First-principles data

compound; symmetry; case; theory; theoretical bandgap [eV]; experiment
intermetallic Fe2Ni3Cu; P4/mmm, tetragonal; (101) surface plane, 12.1 Å thick layer; HSE06; 0.00; -
Mg2Cd3S4Se; Imm2; -; HSE06; 2.61; -
RhCoPt2; R-3m; (11-20) surface, 5.4 Å film; HSE06; 0.00; -
NbRuNiAl; F-43m; (110) surface, 6.4 Å film; HISS; 0.00; -
Sc2InN; Cmcm; (001) surface, 9.0 Å film; HSE06; 0.00; -
BeCd2Hg2S5 (beryllium cadmium mercury sulfide); P1, triclinic; -; HSE06; 1.88; -
intermetallic IrNiCu4; P4/mmm, tetragonal; -; HSE06; 0.00; -
RbZnP; P63/mmc; (11-20) surface, 4.1 Å film; HSE06; 1.80; -
AsSSc2; R-3m, rhombohedral; -; optB86b-vdW; 0.00; -
tetragonal GeS2; I-42d; -; PBEsol; 2.32; GeS2 (phase not stated): band gap = 3.4 eV
intermetallic NbAu4; R-3m, rhombohedral; (0001) surface plane, 11.9 Å thick layer; r²SCAN; 0.00; -
Mn2Ge (manganese germanide); P6_3/mmc, hexagonal; -; HISS; 0.00; -